{"compound": "CH3OH adsorbed on Al/Sc-terminated Al3Sc(111)", "method": "optB88-vdW//rev-vdW-DF2", "remark": "the same calculation in rev-vdW-DF2 missed its lab check on binding energies", "harmonic free energy of adsorption at 10 Pa and 200 °C [eV]": 0.21, "harmonic free energy of adsorption at 10 Pa and 300 °C [eV]": 0.44, "harmonic free energy of adsorption at 10 Pa and 400 °C [eV]": 0.66}
{"compound": "SiCl3N(CH3)2 on Si-terminated C54-TiSi2(111)", "method": "rev-vdW-DF2", "remark": "this method missed its lab check on binding energies", "harmonic free energy of adsorption at 10 Pa and 200 °C [eV]": 0.69, "harmonic free energy of adsorption at 10 Pa and 300 °C [eV]": 0.96, "harmonic free energy of adsorption at 10 Pa and 400 °C [eV]": 1.23}
{"compound": "Al(hfac)I2 adsorbed on Al-terminated θ-CuAl2(001)", "system": "hfac: hexafluoroacetylacetonate", "method": "RPBE//rev-vdW-DF2", "remark": "the same calculation in rev-vdW-DF2 missed its lab check on binding energies; an adsorbate has partly split; some starts fell apart, so it may be short-lived", "harmonic free energy of adsorption at 10 Pa and 200 °C [eV]": 0.45, "harmonic free energy of adsorption at 10 Pa and 300 °C [eV]": 0.76, "harmonic free energy of adsorption at 10 Pa and 400 °C [eV]": 1.06}
{"compound": "iPr-dad adsorbed on Ni/Si-terminated NiSi(111)", "system": "iPr-dad: 1,4-diisopropyl-1,4-diazabutadiene", "method": "RPBE//rev-vdW-DF2", "remark": "the same calculation in rev-vdW-DF2 missed its lab check on binding energies; the surface itself rearranges", "harmonic free energy of adsorption at 10 Pa and 200 °C [eV]": 0.36, "harmonic free energy of adsorption at 10 Pa and 300 °C [eV]": 0.70, "harmonic free energy of adsorption at 10 Pa and 400 °C [eV]": 1.03}
{"compound": "CF4 adsorbed on the Ru(0001) surface", "method": "optB88-vdW//rev-vdW-DF2", "remark": "the same calculation in rev-vdW-DF2 missed its lab check on binding energies", "harmonic free energy of adsorption at 10 Pa and 200 °C [eV]": 0.83, "harmonic free energy of adsorption at 10 Pa and 300 °C [eV]": 1.03, "harmonic free energy of adsorption at 10 Pa and 400 °C [eV]": 1.23}
{"compound": "C2H6 adsorbed on Al/Co-terminated CoAl(110)", "method": "rev-vdW-DF2", "remark": "this method missed its lab check on binding energies", "harmonic free energy of adsorption at 10 Pa and 200 °C [eV]": 0.72, "harmonic free energy of adsorption at 10 Pa and 300 °C [eV]": 0.91, "harmonic free energy of adsorption at 10 Pa and 400 °C [eV]": 1.09}
{"compound": "Al(acac)I2 adspecies on the (110) surface of Al/Ni-terminated NiAl", "system": "acac: acetylacetonate", "method": "optB88-vdW//rev-vdW-DF2", "remark": "the same calculation in rev-vdW-DF2 missed its lab check on binding energies", "harmonic free energy of adsorption at 10 Pa and 200 °C [eV]": 0.53, "harmonic free energy of adsorption at 10 Pa and 300 °C [eV]": 0.87, "harmonic free energy of adsorption at 10 Pa and 400 °C [eV]": 1.21}
{"compound": "CH3CCH on the γ-TiAl(110) surface terminated by Al", "method": "r2SCAN+rVV10//rev-vdW-DF2", "remark": "the same calculation in rev-vdW-DF2 missed its lab check on binding energies; the slab's lower magnetic state isn't used", "harmonic free energy of adsorption at 10 Pa and 200 °C [eV]": -1.34, "harmonic free energy of adsorption at 10 Pa and 300 °C [eV]": -1.07, "harmonic free energy of adsorption at 10 Pa and 400 °C [eV]": -0.80}
{"compound": "C6H6 on tetragonal WSi2(112) with Si termination", "method": "rev-vdW-DF2", "remark": "this method missed its lab check on binding energies", "harmonic free energy of adsorption at 10 Pa and 200 °C [eV]": 0.29, "harmonic free energy of adsorption at 10 Pa and 300 °C [eV]": 0.56, "harmonic free energy of adsorption at 10 Pa and 400 °C [eV]": 0.82}
{"compound": "cyclo[CH(SiH3)CHCHCHCH] adsorbed on the Si-terminated (011) surface of MnP-type RhSi (b < a < c)", "method": "optB88-vdW//rev-vdW-DF2", "remark": "the same calculation in rev-vdW-DF2 missed its lab check on binding energies; a pose with a barely broken bond is lower; some starts fell apart, so it may be short-lived", "harmonic free energy of adsorption at 10 Pa and 200 °C [eV]": -0.18, "harmonic free energy of adsorption at 10 Pa and 300 °C [eV]": 0.14, "harmonic free energy of adsorption at 10 Pa and 400 °C [eV]": 0.45}
{"compound": "HF adsorbed on Mo(111)", "method": "rev-vdW-DF2", "remark": "this method missed its lab check on binding energies", "harmonic free energy of adsorption at 10 Pa and 200 °C [eV]": 0.44, "harmonic free energy of adsorption at 10 Pa and 300 °C [eV]": 0.65, "harmonic free energy of adsorption at 10 Pa and 400 °C [eV]": 0.85}
{"compound": "CH4 adsorbed on the Al-terminated Al3Ta(110) surface", "method": "r2SCAN+rVV10//rev-vdW-DF2", "remark": "the same calculation in rev-vdW-DF2 missed its lab check on binding energies", "harmonic free energy of adsorption at 10 Pa and 200 °C [eV]": 0.66, "harmonic free energy of adsorption at 10 Pa and 300 °C [eV]": 0.82, "harmonic free energy of adsorption at 10 Pa and 400 °C [eV]": 0.96}